r2SCAN meta-GGA predicts that a Ga atom (bonded to 4 O; 3.60 Å from the defect) at an O vacancy holding one H (charge -1; as H on metal; the missing O was bonded to 1 In, 1 Ga and 1 Zn; nearest metals Zn at 1.6 Å, Ga at 2.0 Å, In at 2.5 Å, Ga at 3.2 Å and Zn at 3.7 Å) in low-density a-InGaZnO<sub>4</sub> (ρ = 4.75 g/cm³) (remark: such values missed their lab check; a learned potential made the glass; metals trap two of the electrons, and in HSE06 such forms are almost never as stable as charge +1) has a ⁷¹Ga QCC (C_Q) of -12.7 MHz and an asymmetry parameter η of the electric field gradient tensor of 0.80.